formula	space group	functional	remark	direct optical absorption onset E$_{onset}$ at 1 μm⁻¹ [eV]	calculated blueshift of the absorption onset from the bandgap [eV]	direct optical absorption onset E$_{onset}$ at 10 μm⁻¹ [eV]	α$_{direct}$ at λ = 589 nm [per μm]	ideal PCE at 0.5 μm absorber thickness (direct transitions only) [%]
Ca$_{2}$MnB$_{2}$O$_{6}$	C2/m	r2SCAN+U shifted to the HSE06 gap	-	5.44	0.82	6.55	0.00	0.0
SnSrF$_{6}$	R-3m	r2SCAN shifted to the HSE06 gap	-	7.88	0.61	8.41	0.00	0.0
NaMg2NpO6	R3	r2SCAN shifted to the HSE06 gap	-	3.14	0.02	4.16	0.00	2.9
SbOCl	C2/m	r2SCAN+rVV10 shifted to the HSE06 gap	-	4.02	0.08	4.45	0.00	0.0
beta-K2SO4-type Tl$_{2}$SeO$_{4}$	-	r2SCAN shifted to the HSE06 gap	-	4.61	0.05	4.86	0.00	0.0
UScO$_{4}$	P2$_{1}$/c	r2SCAN+U shifted to the HSE06 gap	-	4.16	0.56	5.31	0.00	0.1
FeH$_{6}$P$_{3}$O$_{6}$	R-3	r2SCAN+rVV10 shifted to the HSE06 gap	-	4.20	0.10	4.92	0.00	0.0
C$_{8}$H$_{26}$O$_{4}$Pt$_{2}$	P-1	r2SCAN+rVV10 shifted to the HSE06 gap	-	4.92	0.17	5.93	0.00	0.0
Ca3Fe2O5Br2	I4/mmm	r2SCAN+U+rVV10 shifted to the HSE06 gap	-	3.87	0.19	4.03	0.00	0.2
KNiVO4·H2O	Pmn21	r2SCAN+U shifted to the HSE06 gap	-	4.69	0.06	4.71	0.00	0.0
AlSeCl7	P1	r2SCAN+rVV10 shifted to the HSE06 gap	-	4.11	0.01	4.23	0.00	0.0
Y$_{3}$DyLi$_{4}$S$_{8}$	R-3m	r2SCAN shifted to the HSE06 gap	4f levels left out	3.88	1.00	3.94	0.00	0.1
Ba$_{2}$P$_{2}$O$_{7}$	Amm2	r2SCAN shifted to the HSE06 gap	-	7.56	1.21	8.46	0.00	0.0
KLiZn2O3	P42/mnm	r2SCAN shifted to the HSE06 gap	-	3.62	0.01	4.19	0.00	0.8
huntite CaMg$_{3}$C$_{4}$O$_{12}$	-	r2SCAN shifted to the HSE06 gap	-	7.26	0.23	8.18	0.00	0.0
Ra3Cu2H8	R-3m	r2SCAN shifted to the HSE06 gap	-	3.22	0.41	3.30	0.00	2.3
Co$_{3}$(C$_{4}$O$_{4}$)$_{2}$(OH)$_{2}$	C2/m	r2SCAN shifted to the HSE06 gap	-	3.27	0.01	4.36	0.00	2.4
C$_{5}$H$_{5}$ClN$_{2}$	P2$_{1}$/c	r2SCAN+rVV10 shifted to the HSE06 gap	-	3.95	0.12	4.01	0.00	0.1
SnGaLiF$_{6}$	P312	r2SCAN shifted to the HSE06 gap	-	5.42	0.21	5.52	0.00	0.0
Na3V5O14	P31m	r2SCAN shifted to the HSE06 gap	-	3.70	0.06	3.84	0.00	0.5
NpLu$_{6}$O$_{12}$	R-3	r2SCAN shifted to the HSE06 gap	-	3.95	0.21	4.41	0.00	0.1
Tl2YInCl6	R3	r2SCAN+rVV10 shifted to the HSE06 gap	-	3.62	0.10	3.91	0.00	0.8
Rh$_{3}$InSr$_{2}$O$_{8}$	R3m	r2SCAN shifted to the HSE06 gap	-	3.19	0.19	3.43	0.00	3.1
C$_{12}$H$_{14}$Cl$_{2}$N$_{6}$O$_{4}$	P-1	r2SCAN+rVV10 shifted to the HSE06 gap	-	3.61	0.00	4.94	0.00	0.8